Calculated properties

a free-standing (001) film of 6 cation layers cut from polar orthorhombic (Pca21) HfO2, polar axis c, 1×2 cell, with 2 × (OH⁻ added on the positive face and H⁺ added on the negative face), doped with 1 Be for Hf and 1 O vacancy per 52 Å² cell, dopants in the middle layers / r2SCAN+rVV10 (remark: not checked against measurements) / closest Be-to-O-vacancy distance: 2.55 Å
Na_i point defect near the interface of a-Al₂O₃ on a-InGa₃Zn₂O₈, 1.5 Å into the amorphous InGa3Zn2O8 from interface 2, bonded to 5 O + 1 Zn at charge +1 / HISS (remark: one site in one model; shallow levels aren't counted; includes a wider rearrangement of the stack; the defect moves or rebonds away from this site) / most stable charge state over the full EF range of the a-InGa₃Zn₂O₈ bandgap: 1 e
diamond-cubic Si (Fd-3m) with 3.12% of its atoms replaced by S (1.5×10²¹ cm⁻³), neutral dopants on a regular lattice, r2SCAN cell of the dopant-free crystal, SOC off / TASK on r2SCAN geometries (remark: not checked against measurements; its carriers are neither clearly free nor bound) / calculated ⟨E⟩ − Ev of the impurity band in the bandgap: 1.10 eV / calculated energy of the in-gap impurity band bottom with respect to the valence band edge: 0.54 eV / calculated in-gap impurity band maximum above the valence band edge: 1.35 eV / fractional occupation of the impurity band in the band gap: 96 % / S character of the in-gap impurity band: 15 % / weight on the first coordination shell of S of the impurity band (IB) within the bandgap: 36 %
rutile SnO₂ (P4₂/mnm, tetragonal), point defect Mg_Sn, N↑ − N↓ equivalent to 2 μB at q = 0 and 1 μB at q = -1 / DD-r2SCAN / trap level Et − Ev (0/-1): 1.62 eV / trap depth Ec − Et (0/-1): 2.37 eV
a shorted capacitor of polar (Pca21) HfO2 (111) between Ru(0001) electrodes, 10 cation planes thick, hcp Ru strained to fit the film, abrupt single-domain model, polarization counted from cubic fluorite, at the interface that the polarization points toward / r2SCAN+rVV10 (remark: not checked against measurements) / interlayer spacing between the last cation layer of the film and the first electrode layer: 2.80 Å / buckling of the first electrode layer: 0.16 Å / Bader charge per unit area of the electrode half nearer the interface: -0.77 e/nm² / average net charge on the film's outermost oxygen atoms from Bader analysis: -1.27 e / greatest out-of-plane protrusion of the film's O atoms past its interfacial cation layer: 0.79 Å
zircon-type HfSiO₄, Y_Hf-N_O associate, lowest-energy configuration for each charge state / HSE06 (remark: the pair may not be bound; not checked against measurements) / trap level Et − Ev (-1/-2): 3.13 eV / shift per unit pressure of the (-1/-2) defect level measured from the valence band edge, ET − EV: 9 meV/GPa / pressure coefficient of EC − ε(-1/-2): 16 meV/GPa
gaseous tricarbonyl(nitrosyl)cobalt (Co(CO)3(NO)), O atom (bonded to C; one of 3 alike), free molecule / all-electron r2SCAN ΔSCF on r2SCAN+rVV10 geometries / oxygen 1s core-electron binding energy shift (ΔCEBE) from O bonded to 2 H in gaseous H₂O: 0.16 eV
BAs (F-43m) with Sn on 6.25% of the B sites (2.3×10²¹ cm⁻³), periodic array of neutral dopants, at the undoped r2SCAN lattice, no spin-orbit coupling / TASK on r2SCAN geometries (remark: the same calculation in HSE06 missed its lab check) / calculated doping-induced band gap change between the host-like band edges: -0.256 eV
amorphous gallium zinc oxide with an atomic Ga:Zn ratio of 1:2, Ga atom (neighbours O at 1.82, 1.85 and 1.89 Å; H at 1.60 Å; nearest metal Zn at 3.01 Å; 1.6 Å from the defect) at an O vacancy holding one H (charge 0; as H on metal; the missing O was bonded to 3 Ga; nearest metals Ga at 1.7 Å, Ga at 1.9 Å, Ga at 2.3 Å, Zn at 3.4 Å and Zn at 3.7 Å) / r2SCAN (remark: a learned potential made the glass; it may ionize in a larger cell; this form is never the stable one in HSE06) / atomic s spin population ρs in the PAW sphere: 0.003 electrons / p-orbital spin population in the atom's PAW sphere: 0.012 electrons / local d spin magnetization in the PAW sphere: 0.004 electrons
amorphous indium zinc oxide with an atomic In:Zn ratio of 5:1, O atom (bonded to 4 In; 3.91 Å from the defect) at interstitial H (charge +1; as a hydroxyl; nearest metals In at 2.5 Å, In at 2.6 Å, In at 2.7 Å, In at 2.8 Å and Zn at 2.9 Å) / HSE06 on r2SCAN geometries (remark: such values missed their lab check; a learned potential made the glass) / C_Q(¹⁷O): 2.31 MHz
HfO₂:Y (Pca2₁, 6.25% cation-site substitution, 1.56% of O sites vacant for charge balance), (111) film, in-plane biaxial strain -1%, a single quasi-random Hf₃₀Y₂O₆₃ configuration, best (lowest) unconstrained path found for reversing P in 32 f.u. / LDA (remark: not checked against measurements) / polarization reversal barrier: 40.1 meV per formula unit
β-Ga₂O₃, point defect W_Ga, charge +1, spin 1, on the Ga site with 6 O at a mean 2.00 Å, about C1 symmetry, nucleus: Ga with 4 O at 1.82 to 1.87 Å, 3.36 Å from the atom with the most spin / HSE06 (remark: the isotropic part lacks core polarization) / ⁶⁹Ga isotropic hyperfine coupling: 39.5 MHz / ⁶⁹Ga anisotropic hyperfine parameter b (A∥ = a + 2b): 1.63 MHz